Calculated properties

compound & space group & theory & result \\
\hline
monoclinic Pb$_{3}$As$_{2}$O$_{8}$ & P2$_{1}$/c, monoclinic & r²SCAN & V$_{zz}$ at the As nucleus 4.00 ×10²¹ V/m²; (V$_{xx}$ − V$_{yy}$)/V$_{zz}$ at the As site 0.73; absolute value of the nuclear quadrupole coupling constant of arsenic 30.1 MHz; highest nuclear quadrupole resonance frequency of arsenic 16.3 MHz \\
trigonal AlAgSrF$_{6}$ & P$\bar{3}$1c, trigonal & r²SCAN & V$_{zz}$ at the Al nucleus -0.036 ×10²¹ V/m²; (V$_{xx}$ − V$_{yy}$)/V$_{zz}$ at the Al site 0.00; absolute value of the nuclear quadrupole coupling constant of aluminum 0.126 MHz; highest nuclear quadrupole resonance frequency of aluminum 0.038 MHz; V$_{zz}$ at the F nucleus 5.79 ×10²¹ V/m²; (V$_{xx}$ − V$_{yy}$)/V$_{zz}$ at the F site 0.82 \\
monoclinic V$_{2}$Ti$_{2}$O$_{7}$ & C2/m, monoclinic & r2SCAN+U & V$_{zz}$ at the Ti nucleus -2.04 ×10²¹ V/m²; (V$_{xx}$ − V$_{yy}$)/V$_{zz}$ at the Ti site 0.08; absolute value of the nuclear quadrupole coupling constant of titanium 12.2 MHz; highest nuclear quadrupole resonance frequency of titanium 2.61 MHz; V$_{zz}$ at the V nucleus 3.73 ×10²¹ V/m²; (V$_{xx}$ − V$_{yy}$)/V$_{zz}$ at the V site 0.63 \\
Cu2GeS3 & Fdd2 & r²SCAN & V$_{zz}$ at the Ge nucleus -8.08 ×10²¹ V/m²; (V$_{xx}$ − V$_{yy}$)/V$_{zz}$ at the Ge site 0.64; absolute value of the nuclear quadrupole coupling constant of germanium 38.3 MHz; highest nuclear quadrupole resonance frequency of germanium 6.16 MHz \\
ScHf3 & Pmmn & r²SCAN & V$_{zz}$ at the Sc nucleus 2.11 ×10²¹ V/m²; (V$_{xx}$ − V$_{yy}$)/V$_{zz}$ at the Sc site 0.14; absolute value of the nuclear quadrupole coupling constant of scandium 11.2 MHz; highest nuclear quadrupole resonance frequency of scandium 2.40 MHz \\
hexagonal FeZr$_{6}$Se$_{2}$ & P$\bar{6}$2m, hexagonal & r²SCAN & V$_{zz}$ at the Fe nucleus -2.94 ×10²¹ V/m²; (V$_{xx}$ − V$_{yy}$)/V$_{zz}$ at the Fe site 0.63; V$_{zz}$ at the Se nucleus -5.41 ×10²¹ V/m²; (V$_{xx}$ − V$_{yy}$)/V$_{zz}$ at the Se site 0.06 \\
orthorhombic Co$_{2}$U$_{3}$Si$_{7}$ & Cmmm, orthorhombic & r²SCAN & V$_{zz}$ at the Co nucleus 0.91 ×10²¹ V/m²; (V$_{xx}$ − V$_{yy}$)/V$_{zz}$ at the Co site 0.65; absolute value of the nuclear quadrupole coupling constant of cobalt 9.29 MHz; highest nuclear quadrupole resonance frequency of cobalt 1.90 MHz \\
tetragonal AlGa$_{2}$CuSr & I$\bar{4}$m2, tetragonal & r²SCAN & V$_{zz}$ at the Al nucleus -1.01 ×10²¹ V/m²; (V$_{xx}$ − V$_{yy}$)/V$_{zz}$ at the Al site 0.00; absolute value of the nuclear quadrupole coupling constant of aluminum 3.57 MHz; highest nuclear quadrupole resonance frequency of aluminum 1.07 MHz \\